Within DFT-r2SCAN, LaTaO₄ (space group I4₁/a, No. 88) ((001) biaxial strain, ε∥ = +3.6%, ε⊥ = 0) is found to have a calculated energy band gap of 5.01 eV.

Within DFT-HSE06, ScC₃O₆H₃ (space group R3m, No. 160) (fixed YC₃O₆H₃ cell) is found to have a calculated energy band gap of 5.03 eV.